Simulation summary

## CsPbI3 in P4/mbm, -4.5% biaxial strain in the (001) plane, other dimensions held
PET-MAD-S 1.6 (machine-learned potential) results
ΔE vs. the undeformed cell: 26.64 meV/atom
⟨σ∥⟩ (tension positive): -2.268 GPa